We ran HSE06 ΔSCF on r²SCAN+rVV10 geometries on a surface Ti atom (bonded to 5 O, and to N of the adsorbate; 1.5 Å below the adsorbate-free surface's top heavy atom) beside intact adsorbed SiMe3(NMe2) on hydroxylated anatase TiO2(001), with 4.7 terminal OH per nm² (coverage 0.78 per nm²) (remark: its lab check passed, but had no case like this; the real surface's full reconstruction is left out; at best metastable, as a reacted form is lower; less sure for a transition metal in a compound) and found that its EB(Ti 2p3/2) − EB(substrate Ti 2p3/2) is -0.24 eV.
We ran PBEsol ΔSCF on r²SCAN+rVV10 geometries on a surface Ti atom (bonded to 5 N, and to N of the adsorbate; level with the adsorbate-free surface's top heavy atom; one of 3 alike) beside intact adsorbed Ta(NMe2)5 on bare TiN(100) (coverage 0.86 per nm²) (remark: its lab check passed, but had no case like this) and found that its EB(Ti 2p3/2) − EB(substrate Ti 2p3/2) is 0.14 eV.
When a surface Ti atom (bonded to 6 Si, and to 2 O of the adsorbate; 0.1 Å above the adsorbate-free surface's top heavy atom) beside intact adsorbed RuO4 on TiSi2(001) (Strukturbericht C54, clean surface) (coverage 0.64 per nm²) is calculated with RPBE ΔSCF on r²SCAN+rVV10 geometries (remark: its lab check passed, but had no case like this; the thin slab distorts; the surface is metastable, as it has a lower form; partly dissociated, with a bond stretched by over 18%; at best metastable, as a reacted form is lower; a bond of the surface opens), the EB(Ti 2p3/2) − EB(substrate Ti 2p3/2) is 0.95 eV.